Simulation summary

RPBE ΔSCF on r²SCAN+rVV10 geometries gives a C atom (bonded to 3 H and C; one of 9 alike) of intact adsorbed Ta(NtBu)(NEt2)3 on bare Ru(0001) slab (0.63 nm⁻² coverage) (remark: its lab check passed, but had no case like this; a charge-transfer final state, so the main line may lie higher) a C 1s binding energy (referenced to the Fermi level, calibrated to one measured line) of 285.16 eV. HSE06 gives Fe on Si's site in Si2N2O in Cmc21 (net spin 5 μB at charge -1 and 4 μB at charge -2) (remark: such values missed their lab check) a structural relaxation energy of the q = -1 state from the atomic positions of the q = -2 state of 0.79 eV, a Huang–Rhys factor in charge state -1, starting from the geometry of charge state -2 of 13, an effective harmonic phonon energy of the q = -1 potential energy curve in the -1/-2 configuration coordinate diagram of 47 meV, a structural relaxation energy of the q = -2 state from the atomic positions of the q = -1 state of 0.76 eV, a Huang–Rhys factor in charge state -2, starting from the geometry of charge state -1 of 13 and an effective harmonic phonon energy of the q = -2 potential energy curve in the -1/-2 configuration coordinate diagram of 44 meV. r²SCAN on r²SCAN+rVV10 geometries predicts that a C atom (bonded to H, 2 C and Mg; one of 5 alike) of adsorbed MgCp2 (with a ligand detached from its metal) on bare, unpassivated NiSi(010) (space group No. 62, Pnma setting, b shortest) (0.89 nm⁻² coverage) (remark: the thin slab distorts; the surface is metastable, as it has a lower form; partly dissociated, with a bond stretched by over 18%; at best metastable, as a reacted form is lower) has an initial-state Bader charge of C (no core hole) of -0.25 e and a difference between the highest and lowest initial-state C 1s shifts of like atoms of 0.11 eV. TASK on r²SCAN geometries gives In$_2$O$_3$ (Ia-3) at a substitutional Bi doping level of 1.9×10²¹/cm³ (6.25% of In positions) (neutral dopant in a periodic supercell, site coordinated by 6 O, undoped r2SCAN lattice parameters, site symmetry -3, without SOC) (remark: not checked against measurements; another form is close in energy, and other methods may prefer it) a theoretical occupied–unoccupied gap of the doped cell on the sampled k-grid of 2.210 eV. ωB97X-D3(BJ) gives the saddle point for the gas-phase TaHF$_4$ + SiH$_4$ → TaH$_2$F$_3$ + SiH$_3$F ligand-exchange reaction (on the singlet potential energy surface) an abs(ν$_{imag}$) of 314 cm-1, a bond length d_Ta–Si of the additional bond between the two reacting species of 3.05 Å, a Ta–Si Mayer BO (additional inter-reactant bond) of 0.20 and a sum of Hirshfeld atomic charges Σq over the fragment from reactant 1 of -0.03 e. r²SCAN on HSE06 geometries gives the N$_{O}$-Mg$_{Al}$ complex in θ-aluminium oxide (charge +1, spin 1/2, on the O site with 3 Al at a mean 1.83 Å and the Al site with 6 O at a mean 1.93 Å, about C1 symmetry, nucleus: N with 1 O at 1.38 Å and 2 Al at 1.91 to 2.10 Å, part of the defect and with the most spin) (remark: in a test radical the isotropic part was over 25% off the all-electron value) an a$_{iso}$(¹⁴N) of 52.5 MHz and a ¹⁴N anisotropic hyperfine constant b (A∥ = a + 2b) of 38.2 MHz. PBEsol on HSE06 geometries gives Mg on Hf's site next to interstitial Cu in monoclinic HfO2 in P21/c (charge +2, spin 1/2, about C1 symmetry, nucleus: Cu with 4 O at 1.81 to 1.84 Å, 1 Mg at 2.49 Å and 1 Hf at 2.65 Å, part of the defect, 3.57 Å from the atom with the most spin) a N↑ − N↓ in the atom's Voronoi cell of 0.012 electrons. optB86b-vdW predicts that a bilayer of boron phosphide on WSSe (Se-W-S from the bottom) midway between AbA Bc and AbA Ca stacking (stacking listed bottom to top, anions in uppercase, layers strained to a common in-plane lattice constant) (remark: not checked against measurements) has an electrostatic potential difference (vacuum above minus vacuum below) of -572.6 mV. r²SCAN predicts that Fe$_{Ge}$ in rutile germanium oxide (spin magnetic moments of 2 and 3 μB in charge states 0 and -1, respectively, metastable in charge state -1) (remark: a lower electronic state was found) has a mass-weighted displacement ΔQ between charge states 0 and -1 of 1.15 amu^½ Å and a maximum ionic displacement between the 0 and -1 charge states of 0.12 Å. r²SCAN on r²SCAN+rVV10 geometries predicts that a surface N atom (bonded to 5 Ta, and to Ta of the adsorbate; 0.6 Å below the adsorbate-free surface's top heavy atom) beside intact adsorbed TaCl5 on TaN(100) (cubic, clean, distorted) (0.65 nm⁻² coverage) (remark: the thin slab distorts; the surface is metastable, as it has a lower form) has an initial-state Bader charge of N (no core hole) of -1.79 e and a net Bader charge of the core-ionized nitrogen atom, core-hole charge included of -1.48 e. r²SCAN molecular dynamics predicts that the recoil ejection of MgF from the surface of (100) surface of MgO, initially bare, where 5.7 O per nm² are each replaced by 2 F (MgF (bridging ligands included) given a 16.85 eV kick normal to and out of the surface, 1 Mg-O, 3 Mg-F and 2 F-Mg bonds to the surface, Mg lying 0.16 Å below the top atom, 1.41 nm² lateral cell, 0 K, one MD run) has a magnetic moment enclosed by the atom-centred spheres of the MgF at a simulation time of 6.25 fs of 0.00 Bohr magnetons, a magnetic moment enclosed by the atom-centred spheres of the MgF at a simulation time of 12.56 fs of 0.00 Bohr magnetons, a magnetic moment enclosed by the atom-centred spheres of the MgF at a simulation time of 18.97 fs of 0.00 Bohr magnetons, a magnetic moment enclosed by the atom-centred spheres of the MgF at a simulation time of 25.47 fs of 0.00 Bohr magnetons, a magnetic moment enclosed by the atom-centred spheres of the MgF at a simulation time of 33.14 fs of 0.00 Bohr magnetons and a magnetic moment enclosed by the atom-centred spheres of the MgF at a simulation time of 41.96 fs of 0.00 Bohr magnetons. RPBE predicts that titanium grain-boundary diffusion along the CSL Σ5 (210)[001] symmetric tilt boundary in face-centred cubic rhodium (remark: the same calculation in r2SCAN missed its lab check) has a Ti_Rh–V_Rh pair migration barrier along [001] of 1.05 eV, a Ti_Rh–V_Rh pair migration barrier along [1-20] of 1.33 eV, a migration energy of the Ti interstitial or interstitialcy along [001] of 0.88 eV and a migration energy of the Ti interstitial or interstitialcy along [1-20] of 1.13 eV. r²SCAN predicts that the O$_{P}$-N$_{P}$ complex in 3C-gallium(III) phosphide (q = -1) has a q$_{Bader}$(P) for one atom 3.5 Å from the defect center of -0.82 e, a q$_{Bader}$(Ga) for one atom 3.8 Å from the defect center of 1.03 e, a q$_{Bader}$(Ga) for one atom 3.9 Å from the defect center of 0.79 e, a q$_{Bader}$(P) for one atom 4.1 Å from the defect center of -0.81 e, a q$_{Bader}$(Ga) for one atom 4.1 Å from the defect center of 0.98 e and a q$_{Bader}$(Ga) for one atom 4.3 Å from the defect center of 0.78 e. HSE06 at r²SCAN's lattice predicts that the H$_{i}$-V$_{As}$ complex in zincblende gallium(III) arsenide (charge 0, Cs symmetry, local vibrational mode: the highest of 3, mainly a stretch of Ga-H) (remark: the cell may be too small) has a vibrational wavenumber in the harmonic approximation using a cell with 64 sites and a single k point of 1868 cm-1. RPBE on rescaled r²SCAN geometries predicts that a free-standing 0.68 nm thick (112) film of NbAs in I41md (6 atomic layers, unlike faces with the top one Nb-terminated, with 3.2 H atoms/nm² adsorbed in an ordered layer on the top face, 300 K, current along [1-10]) (remark: not checked against measurements; functionals differ widely on its moments; very sensitive to the Fermi level) has a conductance per unit width in the ballistic limit of 0.976 G₀/nm, a Sharvin conductance per unit cross section G$_{Sh}$/A of 0.110 ×10¹⁵ S/m², a ballistic conductance per unit area relative to bulk of 1.83, a σ/σ$_{bulk}$ in the constant relaxation time approximation with τ = τ$_{bulk}$ of 0.465, a ratio of majority-spin to total ballistic conductance of 55 % and a ballistic conductance normalised by that of the bare film for the same transport direction of 1.16. LAK on r²SCAN geometries predicts that a Zn atom (bonded to 4 O; 2.85 Å from the defect) at an O vacancy (charge 0; the missing O was bonded to 2 In and 2 Zn; nearest metals Zn at 1.7 Å, In at 1.9 Å, In at 2.3 Å, Zn at 2.3 Å and Zn at 2.9 Å) in In-Zn-O in the amorphous phase (In:Zn at. ratio 1:5) (remark: such values missed their lab check; a learned potential made the glass; it may ionize in a larger cell) has a ⁶⁷Zn quadrupole coupling constant (C_Q) of -16.4 MHz. PBEsol ΔSCF on r²SCAN+rVV10 geometries predicts that a C atom (in a molecule with no bond to the surface; bonded to 3 H and C; one of 3 alike) of intact adsorbed Sb(OEt)3 on low-cristobalite SiO$_2$ (101) facet terminated by single silanols at 4.9/nm² (0.61 nm⁻² coverage) (remark: its lab check passed, but had no case like this; less sure, as electrons probably drifted into a level that the hole pulls down) has a BE(C 1s) relative to E$_{vac}$ of the surface prior to adsorption (single-line experimental calibration) of 290.51 eV. scalar-relativistic r²SCAN predicts that a neutral Re atom interacting with a neutral Os atom in vacuum (unrestricted formalism, lowest electronic state obtained) has a ⟨S^2⟩ at 1.6 Å separation of 3.77, a ⟨S^2⟩ at 1.8 Å separation of 3.78 and a ⟨S^2⟩ at 2 Å separation of 3.79. r²SCAN gives vanadium trialuminide (VAl$_3$) in #139 (D0₂₂, shear (001)/[010], all other stress components relaxed) (remark: not checked against measurements; approximate; only a few wavevectors were tested) a Cauchy stress at the first lattice instability (soft-phonon type) of 18.7 GPa and an engineering shear strain at which the crystal first becomes unstable of 21.1 %. LAK on r²SCAN geometries gives an O atom (bonded to 3 Zn; 3.28 Å from the defect) at interstitial H (charge +1; as a hydroxyl; nearest metals Zn at 2.4 Å, Zn at 2.5 Å, Zn at 2.5 Å, Ga at 3.0 Å and Zn at 3.0 Å) in Ga-Zn-O in the amorphous phase (Ga:Zn at. ratio 1:1) (remark: such values missed their lab check; a learned potential made the glass) a C_Q (e²qQ/h) of ¹⁷O of 5.10 MHz. HSE06 on r²SCAN geometries predicts that an H atom (neighbours Ga at 1.58 Å (which has 4 O), Ga at 2.11 Å (4 O); nearest O at 2.34 and 2.39 Å) at interstitial H (charge -1; as H on metal; nearest metals Ga at 1.6 Å, Ga at 2.1 Å, In at 2.9 Å, Ga at 3.0 Å and Ga at 3.0 Å) in amorphous In-Ga oxide (In:Ga = 1:5) (remark: such values missed their lab check, which had only other elements; a learned potential made the glass; usually not the lowest form at this charge) has a quadrupolar coupling C_Q(²H) of 0.072 MHz and an EFG asymmetry parameter η of 0.12. B2GP-PLYP-D3(BJ)//ωB97X-D3(BJ) predicts that gaseous SbMe2(OiPr) (name: isopropoxodimethylantimony) (remark: not checked against measurements; the ion is at best metastable) has an adiabatic electron affinity of -0.24 eV and a vertical photodetachment energy of the anion of 0.39 eV. rev-vdW-DF2 gives cyclo[C(O)CCHCHCHCH](ads) on Ir(100) (remark: this method missed its lab check) a reaction energy to form it from the gases H$_2$O, CH$_4$ and H$_2$ of 5.65 eV. RPBE on r²SCAN geometries gives Ta_W in a-Ru$_{46}$W$_{28}$N$_{26}$ (average over sites) (remark: not checked against measurements; a learned potential made the glass; only 2 sites gave a value; sites were chosen for an easy hop of the host's atom) an attractive interaction energy with a neighbouring W vacancy (negative if repulsive) of -0.11 eV, a ΔE‡ for the hop into a neighboring W vacancy of 1.12 eV and a vacancy-assisted diffusion activation energy measured from the W self-diffusion value (difference of migration barriers, less the binding to the vacancy) of -0.07 eV.